Computed values

At the r2SCAN+rVV10 level, the reaction Te-O + NH3 → Te-NH2 + H-O of one molecule with one Te-O bond in glassy TeO<sub>2</sub> (at the top of the reaction barrier for one typical 1.99 Å bond, first shell of attacked Te: 4 O, of departing O: 2 Te, starting angle at O 126°) (remark: a learned potential made the glass; a higher saddle may lie on the way) shows a Bader charge on Te at the site of attack of 2.27 e, a q<sub>Bader</sub>(leaving O) of -1.17 e, a Bader charge of the molecule-derived N of -1.33 e and a net atomic charge of the transferred H from Bader analysis of 0.58 e.